YLiFr2At6 [I4/mmm], Br substitutional on At, on 1 of 18 sublattice sites / CAM-B3LYP / calculated largest energy gap near the Fermi level: 6.020 eV / calculated HOMO-LUMO gap: 6.020 eV
Mn5La2B4 [Fmmm] / PBEsol+DMFT / long-time d-shell moment in the paramagnet (maximum over sites): 2.535 Bohr magnetons / maximum short-time (τ = 0) d-shell moment: 2.950 Bohr magnetons
Ga2Pd3Mg3 [Cmcm], (001) surface plane, 6.5 Å thick layer / HSE (remark: doubtful: it includes the strain energy of another functional's geometry) / specific surface energy: 0.96 J m-2
Ga2ZnPd2Y [P-3m1] / HISS / N(E) within ~0.2 eV of EF: 0.343 states/eV per atom
In5GaSb6 [C2] / r²SCAN+D4 (remark: doubtful: the gap is so narrow that the bands may be crossed or inverted) / calculated energy gap: 0.12 eV
MnAgO4 [P21/c], (010) surface plane, 12.5 Å thick layer / HSE / calculated smallest direct gap: 2.235 eV
Ni4MnCa2As3 [P-4m2], neutral interstitial H atom, 30 atoms per supercell / r²SCAN (remark: not the ground state) / maximum host-atom displacement: 0.113 Å
Ca2TaNb3Ru6 [I4mm] / HSE12s / V/N: 17.0 Å3/atom
RuCo2PtAl4 [C2/m], Ni substituting for Co, 1 in 8 / GGA-PBEsol / substitution energy: -0.07 eV
InZn3Pt4Sr2 [P-4m2], Tl substitutional on In, on 1 of 4 sublattice sites / r²SCAN / N(E) within ~0.4 eV of EF: 0.342 states/eV per atom
ZnMgGeO4 [Imma] / GGA-PBEsol / incompressibility: 178 GPa
RbCsHCl [R3m], (11-20) surface plane, 4.5 Å thick layer / PBEsol+D3(BJ) / specific surface energy: 0.31 J m-2